First-principles data

rev-vdW-DF2 gives the H-WSTe-on-WSe$_2$ bilayer (AbA CbC, upper layer S-W-Te from the interface outward) (stacking order: bottom → top, anions: uppercase, in-plane lattices: strained to match) (remark: not checked against measurements) a valence band edge E$_v$ relative to the vacuum above the top surface of -3.859 eV and a conduction-band minimum (CBM) measured from the upper-surface vacuum level of -3.268 eV.
DFT-PBEsol predicts that zb-GaN:Mg,Ti with Mg on 12.5% and Ti on 12.5% of cation sites (fully relaxed, single Ga$_{36}$Mg$_6$Ti$_6$N$_{48}$ SQS) (remark: not checked against measurements) has an a-axis lattice parameter of 4.532 Å.